At the DD-PBE0 on HSE06 geometries level, the C(N)-C(Si) complex in beta-silicon nitride (charge +2, spin 1/2, on the N site with 3 Si at a mean 1.73 Å, about Cs symmetry, nucleus: N with 1 C at 1.36 Å and 2 Si at 1.80 to 1.86 Å, 2.4 Å from the atom with the most spin, mean of 2 alike) shows an isotropic ¹⁴N hyperfine coupling a of 11.3 MHz, an axial ¹⁴N hyperfine coupling b (A∥ = a + 2b) of 1.25 MHz, a quadrupole coupling eQVzz/h of ¹⁴N of 2.46 MHz and a net spin on the atom (in its Voronoi cell) of 0.023 electrons.
According to HSE06-D3(BJ)//r2SCAN+rVV10, the reaction Li* + F* + CH3CN(g) → Li vacancy + LiF(CH3CN)(g) at a top Li atom (originally bonded to 5 F) on (100) facet of LiF (surface area of 1.18 nm² per cell) (remark: not checked against measurements) has an overall reaction energy per atom removed of 3.36 eV.
According to PBEsol ΔSCF on r2SCAN+rVV10 geometries, a Si atom (bonded to 2 H and 2 Cl) of intact adsorbed SiH2Cl2 on clean α-Al2O3(0001) slab (θ = 0.73 nm⁻²) (remark: its lab check passed, but had no case like this; at best metastable, as a reacted form is lower) has a core-level Si 2p3/2 binding energy (from the vacuum level of the adsorbate-free surface, calibrated to one measured line) of 108.40 eV.
At the r2SCAN+rVV10 level, the reaction Si-H + H2 → Si-H + H2 of one molecule with one Si-H bond in hydrogenated amorphous silicon, with 10% H (modelled as H12Si108) (at one 1.5 Å bond picked for a low product, with the attacked Si bonded to 1 H and 3 Si, and the leaving H to 1 Si) (remark: a learned potential made the glass; some cells of the glass have a lower form; counted from a lower form of the glass) shows a zero-point correction to the energy of the molecule beside the bond before it reacts (relative to the free gas and the empty glass) of 0.03 eV.
According to HISS, the Ga_In-H complex near the amorphous Al2O3/bixbyite In2O3(001) interface (site in bixbyite In2O3, depth 3.7 Å, origin at interface 1) (remark: one site in one model; not checked against measurements) has a binding energy (positive if bound) relative to a free H atom (Fermi level at the VBM of bixbyite In2O3) of 5.72 eV, a binding energy (positive if bound) relative to a free H atom (Fermi level at mid-gap of bixbyite In2O3) of 3.95 eV and a binding energy (positive if bound) relative to a free H atom (Fermi level at the CBM of bixbyite In2O3) of 2.18 eV.
According to DD-PBE0 on HSE06 geometries, a vacancy of Ga in β-Ga2O3 (C2/m) (charge -1, spin 1, on the Ga site with 4 O at a mean 1.84 Å, about C2h symmetry, nucleus: Ga with 4 O at 1.82 to 1.88 Å, 3.24 Å from the atom with the most spin, mean of 4 alike) (remark: the isotropic part lacks core polarization) has an isotropic ⁶⁹Ga hyperfine coupling a of -1.51 MHz and an axial ⁶⁹Ga hyperfine coupling b (A∥ = a + 2b) of 0.20 MHz.
According to HSE06, nitrogen incorporated in place of oxygen in an amorphous In-Zn-O network (In-to-Zn ratio of 2 to 1) (mean for 4 sites with 3 indium and 1 zinc next to the oxygen being replaced) (remark: a learned potential made the glass; not checked against measurements, and a related check on crystals missed; a single hole may be bound too weakly) has an effective correlation energy U of -0.54 eV.
At the HSE06 level, an added O atom (bonded to 2 Si at 1.61 to 1.64 Å with an angle of 127°; 0.6 Å into the amorphous Si3N4 from the interface) at an N dangling bond (backed by two Si) with O in place of the N (charge 0; 0.6 Å into the amorphous Si3N4 from the interface) in a stack of Si(001)–Si3N4 interface (remark: one small model of the interface) shows an intrinsic-atomic-orbital (IAO) charge of O (ground state) of -0.89 e.
At the HSE06 band edges on the r2SCAN+rVV10 line-up level, a wurtzite-phase Al0.67Sc0.33N(0001) layer between two platinum (111) contacts held at the same potential (8 cation planes thick, ordered alloy with zigzag chains of the rarer cation, fcc Pt strained to fit the film, abrupt single-domain model, with Si in place of all the outermost cations at its top interface, polarized away from the top interface) (remark: this method missed its lab check) shows an electron barrier (interface that the polarization points away from) of 2.08 eV, an electron barrier (interface that the polarization points toward) of 2.45 eV, a hole barrier (interface that the polarization points away from) of 2.02 eV and a hole barrier (interface that the polarization points toward) of 1.64 eV.
According to r2SCAN on r2SCAN+rVV10 geometries, a Si atom (in a molecule with no bond to the surface; bonded to 3 H and N) of intact adsorbed SiH3(NiPr2) on amorphous SiO2 with 4.1 OH per nm² (coverage 0.69 per nm²) (remark: one small patch, and a learned potential made the glass; the surface is metastable, as it has a lower form; at best metastable, as a reacted form is lower) has a Bader charge of Si (ground state) of 2.71 e, a Bader charge of Si (with the core hole, counting its charge) of 2.07 e and an adsorbate's gain of Bader electrons with the core hole (which overstates the charge transfer) of 0.06.
At the r2SCAN-D4//ωB97X-D3(BJ) level, the gas-phase dissociative ionization e⁻ + Se(SiMe3) → Se⁺ + SiMe3 + 2 e⁻ (remark: not checked against measurements) shows a thermochemical threshold energy at 0 K of 13.21 eV.
According to r2SCAN-D4//rev-vdW-DF2, the sublimation 1/4 Zn4(dmae)4(Et)4(s) → ZnC6H15NO(g) (P21/c molecular crystal, primitive cell of 4 formula units, disorder represented by an ordered model) (remark: the same calculation in rev-vdW-DF2 missed its lab check on differences between like compounds) has a static sublimation energy (no vibrations) of 139.0 kJ/mol and a sublimation enthalpy at 298 K (estimated as the static energy minus 2RT) of 134.0 kJ/mol.